Simulation summary

Al at the Σ5 [001] symmetric tilt grain boundary with (310) boundary plane in fcc Rh, on Rh sites, solute coverage 4.38 atoms/nm² by r2SCAN -> minimum Al-Rh distance 2.39 Å, net atomic charge of the Al solute from Bader analysis 2.10 e, grain boundary expansion relative to the clean boundary, measured along the boundary normal -0.08 Å